First-principles data

[HSE06-D3//r2SCAN+rVV10] TMA on Ge(110) terminated by one H per top-layer Ge atom, molecular adsorbate, areal density 0.74 nm⁻² (remark: not checked against measurements; counts from the monomer, though the vapour can be largely dimers): adsorption energy, defined as E(adsorbate/surface) − E(surface) − E(free adsorbate) = -0.59 eV
[HSE06-D3//r2SCAN+rVV10] TiCl4 adsorbed on bare diamond(100), with symmetric dimers (2×1), coverage 0.99 per nm², intact (remark: the same calculation in r2SCAN+rVV10 missed its lab check; partly dissociated, with a bond stretched by over 18%): adsorption energy, defined as E(adsorbate/surface) − E(surface) − E(free adsorbate) = -2.19 eV
[r2SCAN+rVV10 in VASP] CoCp(CO)2 adsorbed on bare Ir(111), coverage 0.98 per nm², intact (remark: this method missed its lab check; partly dissociated, with a bond stretched by over 18%; at best metastable, as a reacted form is lower in r2SCAN+rVV10): adsorption energy, defined as E(adsorbate/surface) − E(surface) − E(free adsorbate) = -2.92 eV
[optB88-vdW//rev-vdW-DF2] SiBr2(ads) on Si-terminated TiSi2(111), C54 phase (remark: the same calculation in rev-vdW-DF2 missed its lab check; some starts fell apart, so it may be short-lived): energy of adsorption (negative = exothermic) = -1.99 eV, formation energy (gas-phase references: HBr, SiH4, H2) = -2.26 eV
[rev-vdW-DF2] (dimethylamino)trimethylsilane adsorbed on clean W(110), molecular adsorbate, areal density 0.88 nm⁻² (remark: the same calculation in r2SCAN+rVV10 missed its lab check): adsorption energy, defined as E(adsorbate/surface) − E(surface) − E(free adsorbate) = -1.13 eV
[r2SCAN+rVV10] (1,3-cyclohexadiene)(methylcyclopentadienyl)iridium adsorbed on α-cristobalite SiO2(101) with 4.9 single silanols per nm², molecular adsorbate, areal density 0.61 nm⁻² (remark: this method missed its lab check): adsorption energy, defined as E(adsorbate/surface) − E(surface) − E(free adsorbate) = -0.92 eV
[r2SCAN+rVV10] Me2S adsorbed on bare Cu(111), molecular adsorbate, areal density 1.14 nm⁻² (remark: this method missed its lab check): adsorption energy, defined as E(adsorbate/surface) − E(surface) − E(free adsorbate) = -1.08 eV
[RPBE//rev-vdW-DF2] H2O adsorbed on Ni-terminated δ-Ni2Si(100) (axes b < a < c) (remark: the same calculation in rev-vdW-DF2 missed its lab check): energy of adsorption (negative = exothermic) = -0.33 eV
[r2SCAN+rVV10] HNMe2 adsorbed on GaN(0001), with NH2 on three in four of the top Ga atoms and NH3 on the rest, molecular adsorbate, areal density 0.95 nm⁻² (remark: not checked against measurements; the slab has an unscreened polarization field): adsorption energy, defined as E(adsorbate/surface) − E(surface) − E(free adsorbate) = -0.50 eV
[RPBE-D3//r2SCAN+rVV10] trimethyl(pyrrolidino)silane adsorbed on Si0.5Ge0.5(100)-(2×1), with one H on each dimer atom, molecular adsorbate, areal density 0.82 nm⁻² (remark: not checked against measurements; one random arrangement of the alloy): adsorption energy, defined as E(adsorbate/surface) − E(surface) − E(free adsorbate) = -0.53 eV
[optB88-vdW//rev-vdW-DF2] CO adsorbate on a tetragonal MoSi2(112) slab with Si termination and a pre-existing O adlayer of 7.3 atoms nm⁻², A = 1.24 nm² (remark: the same calculation in rev-vdW-DF2 missed its lab check on clean surfaces; the surface itself rearranges; the layer rearranges into a lower form than its reference; the layer has a lower arrangement that the search missed; may include a further rebuilding of the surface): energy of adsorption (negative = exothermic) = -0.91 eV, ΔΔE_ads vs. clean surface (positive = weaker binding) = -0.18 eV
[rev-vdW-DF2//r2SCAN+rVV10] β-phase Si3N4(0001) with 6.0 NH2 and 6.0 NH per square nanometre and MoF6 adsorbed on it, molecular adsorbate, areal density 0.67 nm⁻² (remark: not checked against measurements; the gap nearly closes, so it's sensitive to the cell and method; at best metastable, as a reacted form is lower in r2SCAN+rVV10): adsorption energy, defined as E(adsorbate/surface) − E(surface) − E(free adsorbate) = -0.80 eV
[rev-vdW-DF2//r2SCAN+rVV10] fluorinated wz-ZnO(10-10) (11.9 F/nm²) with adsorbed MoF6, molecular adsorbate, areal density 0.75 nm⁻² (remark: not checked against measurements; partly dissociated, with a bond stretched by over 18%; the surface is metastable, as it has a lower form; at best metastable, as a reacted form is lower in r2SCAN+rVV10; a bond of the surface opens): adsorption energy, defined as E(adsorbate/surface) − E(surface) − E(free adsorbate) = -0.31 eV
[RPBE-D3//r2SCAN+rVV10] pyridine adsorbed on hydroxylated bixbyite Y2O3(111), with 3.1 bridging OH per nm², coverage 0.52 per nm², intact (remark: not checked against measurements): adsorption energy, defined as E(adsorbate/surface) − E(surface) − E(free adsorbate) = -0.93 eV
[RPBE//rev-vdW-DF2] CH3 adsorbed on the Co/Si termination of CoSi(100) (remark: the same calculation in rev-vdW-DF2 missed its lab check): energy of adsorption (negative = exothermic) = -1.78 eV, E_form using CH4 gas and H2 gas as references = 0.59 eV
[rev-vdW-DF2] Al(C2H5)Cl2 adsorbed on Al/Rh-terminated RhAl(110) (remark: this method missed its lab check): energy of adsorption (negative = exothermic) = -1.94 eV, formation energy relative to Al(s), CH4(g), HCl(g) and H2(g) = -2.69 eV
[rev-vdW-DF2] PF3 on O/Ru(0001) at an O precoverage of 9.8 atoms/nm², A = 1.02 nm² (remark: this method missed its lab check on clean surfaces): energy of adsorption (negative = exothermic) = -1.43 eV, ΔΔE_ads vs. clean surface (positive = weaker binding) = 0.38 eV
[r2SCAN+rVV10] RuCpEt(CO)2 adsorbed on hydroxylated monoclinic HfO2(-111), with 2.3 terminal OH and 2.3 bridging OH per nm², coverage 0.76 per nm², intact (remark: not checked against measurements): adsorption energy, defined as E(adsorbate/surface) − E(surface) − E(free adsorbate) = -1.25 eV
[r2SCAN+rVV10//rev-vdW-DF2] CH3CH(CH3)NCH2 adsorbed on the Ni/Si termination of NiSi(111) (remark: the same calculation in rev-vdW-DF2 missed its lab check): energy of adsorption (negative = exothermic) = -2.82 eV, formation energy (gas-phase references: CH4, NH3, H2) = 1.89 eV
[ωB97M-V//r2SCAN+rVV10] acetylacetone (enol) adsorbed on Si(100)-(2×1), with one OH and one H on each dimer, and every OH on the same side of the row, molecular adsorbate, areal density 0.85 nm⁻² (remark: not checked against measurements; at best metastable, as a reacted form is lower in r2SCAN+rVV10): adsorption energy, defined as E(adsorbate/surface) − E(surface) − E(free adsorbate) = -0.72 eV
[RPBE-D3//r2SCAN+rVV10] F2 on an a-Al2O3 surface with an OH density of 7.2 nm⁻², molecular adsorbate, areal density 0.90 nm⁻² (remark: not checked against measurements; one small patch, and a learned potential made the glass; the surface is metastable, as it has a lower form; at best metastable, as a reacted form is lower in r2SCAN+rVV10): adsorption energy, defined as E(adsorbate/surface) − E(surface) − E(free adsorbate) = -0.67 eV
[rev-vdW-DF2] Zn(C2H5)2 on the (110) surface of molybdenum precovered with 3.6 C2H5 species per nm², A = 1.12 nm² (remark: this method missed its lab check on clean surfaces; the layer rearranges into a higher form than its reference, and a lower one may exist; an adsorbed state may be short-lived): energy of adsorption (negative = exothermic) = -1.20 eV
[r2SCAN+rVV10//rev-vdW-DF2] C2H4 surface species on a Mo3Si(110) slab with silicon termination (remark: the same calculation in rev-vdW-DF2 missed its lab check): energy of adsorption (negative = exothermic) = -0.88 eV, E_form using CH4 gas and H2 gas as references = 1.74 eV
[r2SCAN+rVV10] Si(OEt)4 adsorbed on hydroxylated monoclinic ZrO2(-111), with 4.5 bridging OH per nm², molecular adsorbate, areal density 0.75 nm⁻² (remark: not checked against measurements; a bond of the surface opens): adsorption energy, defined as E(adsorbate/surface) − E(surface) − E(free adsorbate) = -2.55 eV